Simulation summary

amorphous SiN0.235 (2.289 g/cc) | r²SCAN+rVV10 (remark: a learned potential made the glass) | Young's modulus: 123.510 GPa | bond length (mean): 2.208 Å | formation energy per atom: -0.089 eV/atom | p: -4.131 GPa
amorphous C54H46 at 2.393 g/cm³ | r²SCAN+rVV10 (remark: a learned potential made the glass) | Young's modulus: 348.126 GPa | average CN: 3.792 | bond length (mean): 1.500 Å | formation energy per atom: 0.216 eV/atom | p: 31.991 GPa
amorphous B4C (1.972 g/cc) | r²SCAN+rVV10 (remark: a learned potential made the glass) | Young's modulus: 239.579 GPa | average CN: 4.997 | bond length (mean): 1.744 Å | formation energy per atom: 0.348 eV/atom | p: -6.971 GPa
amorphous SiC2.565N0.783 (2.581 g/cc) | r²SCAN+rVV10 (remark: a learned potential made the glass) | Young's modulus: 253.295 GPa | average CN: 3.345 | bond length (mean): 1.647 Å | formation energy per atom: 0.052 eV/atom | p: -2.309 GPa
amorphous SiN:H (50 at.% Si, 35 at.% N and 15 at.% H, 2.273 g/cc) | r²SCAN+rVV10 (remark: a learned potential made the glass) | Young's modulus: 121.088 GPa | average CN: 3.534 | bond length (mean): 1.929 Å | formation energy per atom: -0.533 eV/atom | p: -3.444 GPa
amorphous Si53B28N12O7 at 2.151 g/cm³ | r²SCAN+rVV10 (remark: a learned potential made the glass) | Young's modulus: 112.413 GPa | average CN: 3.780 | bond length (mean): 2.032 Å | formation energy per atom: -0.214 eV/atom | p: -3.566 GPa
amorphous SiN:H (43 at.% Si, 21 at.% N and 36 at.% H, 2.066 g/cc) | r²SCAN+rVV10 (remark: a learned potential made the glass) | Young's modulus: 79.084 GPa | bond length (mean): 1.978 Å | formation energy per atom: -0.306 eV/atom | p: 1.287 GPa
amorphous Si46N31C23 at 2.801 g/cm³ | r²SCAN+rVV10 (remark: a learned potential made the glass) | Young's modulus: 260.878 GPa | bond length (mean): 1.845 Å | formation energy per atom: -0.468 eV/atom | p: -9.916 GPa
amorphous SiC1.275N0.225 (2.881 g/cc) | r²SCAN+rVV10 (remark: a learned potential made the glass) | Young's modulus: 292.888 GPa | average CN: 3.736 | bond length (mean): 1.818 Å | formation energy per atom: 0.136 eV/atom | p: -0.458 GPa
amorphous SiC:H (19 at.% Si, 73 at.% C and 8 at.% H, 2.901 g/cc) | r²SCAN+rVV10 (remark: a learned potential made the glass) | Young's modulus: 361.572 GPa | average CN: 3.715 | bond length (mean): 1.690 Å | formation energy per atom: 0.499 eV/atom | p: 11.808 GPa
amorphous BCN (atomic ratio B:C:N = 66:8:26, 3.087 g/cc) | r²SCAN+rVV10 (remark: a learned potential made the glass) | Young's modulus: 591.300 GPa | average CN: 4.617 | bond length (mean): 1.643 Å | formation energy per atom: -0.271 eV/atom | p: 17.858 GPa
amorphous Si56H26C13N5 at 1.908 g/cm³ | r²SCAN+rVV10 (remark: a learned potential made the glass) | Young's modulus: 75.079 GPa | bond length (mean): 2.176 Å | formation energy per atom: 0.099 eV/atom | p: -2.223 GPa